Calculated properties

Task: estimate the ωB97M-V//r²SCAN+rVV10 result for CF4 on the chlorinated (-111) surface of monoclinic HfO2, carrying 2.3 terminal and 6.9 bridging Cl per nm² (adsorbed as the whole molecule, 0.76 per square nanometre) (remark: not checked against measurements).
Answer: adsorption energy, negative when adsorption is favourable -0.21 eV

Task: estimate the RPBE//rev-vdW-DF2 result for NH3 on EtCp-precovered Rh(211) (1.7 EtCp/nm²) (lateral cell area: 1.78 nm²) (remark: the same calculation in rev-vdW-DF2 missed its lab check on clean surfaces).
Answer: surface binding energy of the adsorbate, Eb (negative if bound) -0.43 eV

Q: What does optB88-vdW//rev-vdW-DF2 give for SiCl4 on the Si-terminated CoSi2(111) surface bearing 1.3 N,N′-diisopropylacetamidinate ligands per nm² (1.49 nm² cell, iPr-amd: N,N'-diisopropylacetamidinate) (remark: the same calculation in rev-vdW-DF2 missed its lab check on clean surfaces)?
A: The surface binding energy of the adsorbate, Eb (negative if bound) is -0.64 eV.

Q: What does rev-vdW-DF2 give for CH3CH(CH3)OH on Mo(110) with 8.0 preadsorbed Cl atoms per nm² (lateral cell area: 1.12 nm²) (remark: this method missed its lab check on clean surfaces; the layer rearranges into a higher form than its reference, and a lower one may exist)?
A: The surface binding energy of the adsorbate, Eb (negative if bound) is -0.47 eV and the adsorption energy difference from the bare surface (positive if weaker) is 0.56 eV.

Q: What does r²SCAN+rVV10 give for Ge(100)-(2×1) with one SH and one H on each dimer (SH all on the same side of the row) and adsorbed O2 (adsorbed as the whole molecule, 0.78 per square nanometre) (remark: not checked against measurements; at best metastable, as a reacted form is lower in r2SCAN+rVV10)?
A: The adsorption energy, negative when adsorption is favourable is -0.11 eV.

Task: estimate the r²SCAN+rVV10 result for methyl alcohol adsorbed on an uncovered rhenium (0001) surface (adsorbed as the whole molecule, 0.95 per square nanometre) (remark: this method missed its lab check).
Answer: adsorption energy, negative when adsorption is favourable -0.89 eV

Q: What does rev-vdW-DF2 give for Ti(CH3)Cl3 adsorbed on the C2H5-precovered Al-terminated Al3Ti(110) surface (5.7 C2H5/nm²) (lateral cell area: 1.4 nm²) (remark: this method missed its lab check on clean surfaces; an adsorbed state may be short-lived)?
A: The surface binding energy of the adsorbate, Eb (negative if bound) is -0.37 eV.

Q: What does RPBE//rev-vdW-DF2 give for SiH3Cl adsorbed on silicon-terminated PtSi(011) (lattice axes b < a < c) with a precoverage of 6.3 Cl per nm² (lateral cell area: 1.58 nm²) (remark: the same calculation in rev-vdW-DF2 missed its lab check on clean surfaces)?
A: The surface binding energy of the adsorbate, Eb (negative if bound) is 0.27 eV and the adsorption energy difference from the bare surface (positive if weaker) is 0.08 eV.